Computed values

Calculations on Rb3CuS2 (R-3c) with r²SCAN+rVV10 yield a distance to the next valence band of 0.00 eV.